DFT results

r2SCAN's bands with HSE06's correction to the gap (with spin-orbit coupling) predicts that Ta2Ni3Se8 (space group Pbam) (temperature: 300, carriers: holes, doping: 19) has a calculated band gap with SOC of 0.85 eV.
r2SCAN+rVV10 predicts that the (112) surface plane of Cu2GeSe4 (space group I-42m) has a surface energy of 0.6 J/m^2.
r2SCAN predicts that SrSn2O3 (space group Pnma) has an a-axis lattice thermal conductivity at 300 K (r2SCAN, phonon BTE) of 2.36 W m-1 K-1, a κ_lat,b (300 K, BTE, r2SCAN) of 5.80 W m-1 K-1, a r2SCAN BTE lattice thermal conductivity along c at 300 K of 2.05 W m-1 K-1, a phonon MFP at 50% of cumulative κ_L at 300 K from the Boltzmann transport equation with r2SCAN of 23.1 nm, a r2SCAN-BTE orientationally averaged lattice thermal conductivity at 300 K in the isotopically pure limit of 3.44 W m-1 K-1 and a four-phonon scattering fraction for heat-carrying modes at 300 K from the Boltzmann transport equation with r2SCAN of 6.0 %.
HSE06, on the structure from r2SCAN+U gives C-type FeP3O9 a high-frequency dielectric constant of 2.82.
Meep, on r2SCAN predicts that BaMg5Ga3 (space group Cmcm) has a WGP ER (λ = 365 nm) of 25.9 dB and a transmittance of the wire-grid polariser at a wavelength of 365 nm of 71 %.
r2SCAN predicts that HfTiW4 (space group F-43m) has a ΔH_f of -0.1 eV/atom.
Boltzmann equation in r2SCAN, with Mg's mass set to 200.6 predicts that Cu2MgSiSeS3 (space group Cm) (temperature: 300, mass of: Mg, mass: 200.6) has a directionally averaged κ_L at 300 K from the r2SCAN phonon BTE with one element's mass altered of 4.55 W m-1 K-1, a r2SCAN Boltzmann-transport lattice thermal conductivity κ_l along the best-conducting direction at 300 K after mass substitution on one element of 4.96 W m-1 K-1, a κ_lat along the lowest-conductivity axis (T = 300 K, BTE, r²SCAN, mass of one atomic species changed) of 3.80 W m-1 K-1, a ratio of κ_ph along the most conductive direction to that along the least conductive at 300 K with one element assigned a different mass (Boltzmann transport, r²SCAN meta-GGA) of 1.31, an isotopically pure average lattice thermal conductivity at 300 K (r2SCAN, BTE, one element's mass changed) of 4.77 W m-1 K-1 and an average phonon linewidth-to-frequency ratio at 300 K from the r2SCAN Boltzmann transport equation with the mass of one element modified of 2.72 %.
r2SCAN gives kappa-Zr9W4Fe a ΔH_f of 0.0 eV/atom.
r2SCAN gives Cd2OS (space group Pna21) (temperature: 300) a r2SCAN BTE lattice thermal conductivity along c at 300 K of 4.29 W m-1 K-1.
r2SCAN gives Sr2Ta5O9 (space group P4/mmm) a ΔH_f of -2.8 eV/atom.
HSE06 predicts that TlGaSe3 (space group P21/c) has a calculated minimum direct energy gap of 2.48 eV.
TASK gives GaOF (space group Pmn21) a calculated TASK band gap indirectness (E_dir − E_g) of 0.00 eV.
PBEsol predicts that the (30-31) surface plane of HoNiCu4 (space group P-6m2) (NSP calculation) has a surface energy of 1.8 J/m^2.
r2SCAN+U gives ZnMnSnO4 (space group P4122) a calculated minimum direct energy gap of 1.68 eV and a calculated band gap with SOC of 1.68 eV.
HSE06 predicts that Mg2CdTe3 (space group Cc) has a calculated bandgap energy of 2.7 eV.
AMSET without the carriers' screening of phonons (r2SCAN's bands fitted to HSE06's, with spin-orbit coupling) predicts that Cu2MgSiSe3S (space group Cm) has a fraction of electron scattering due to polar phonons in the pure crystal at 600 K of 94 %, an AMSET n-type PF_best/PF_worst at 600 K and the optimal doping for the best axis of 1.2, a maximum n-type power factor along the best axis at 600 K (AMSET) of 6.0 μW/(cm K²), a σ (AMSET, n_e = 10¹⁹ cm⁻³, T = 600 K) of 144 S/cm and an electron mobility at n = 10¹⁹ cm⁻³ and 600 K (AMSET) of 90 cm²/(V s).
strained cells' levels (r2SCAN, without spin-orbit coupling) predicts that RbNaTe (space group P4/nmm) has a DP constant for holes of 1.9 eV.
r2SCAN gives the (021) surface plane of MoPd3 (space group Pmmn) a WF of 4.9 eV.
r2SCAN predicts that the (111) surface plane of NiMn2Te4 (space group Fd-3m) has a surface energy of 0.4 J/m^2.
r2SCAN predicts that MgCdO2 (space group R-3m) has a LTC in the direction of easiest heat flow at 300 K from the phonon Boltzmann equation at the r2SCAN level of 9.05 W m-1 K-1.
r2SCAN predicts that the (001) surface plane of Sc4MgZn5 (space group P4/mmm) has a WF of 3.5 eV.
AMSET without the carriers' screening of phonons (r2SCAN's bands fitted to HSE06's, with spin-orbit coupling) predicts that SnGeTe2 (space group R3m) has an n-type Seebeck coefficient S (10¹⁹ cm⁻³, 600 K, AMSET) of -305 μV K⁻¹, an intrinsic electron–polar-phonon scattering rate at 600 K of 30.8 per ps, a fraction of electron scattering due to polar phonons in the pure crystal at 600 K of 78 % and a σ (AMSET, n_e = 10¹⁹ cm⁻³, T = 600 K) of 337 S/cm.
HSE06 predicts that FeAs2S4 (space group Pnma) has a calculated bandgap energy of 1.5 eV.
PBEsol gives Ti3Al (space group P63/mmc) (wavelength: 633, thickness: 10) a lowest plasma energy E_p over electric-field directions of 1.59 eV, a ratio of the two largest principal plasma energies (smaller/larger) of 0.55, a R(633 nm) of 58 %, a plasmonic quality factor −ε_1/ε_2 at 633 nm of 0.00, a lightness L* of 80 and a red–green coordinate a* of 1.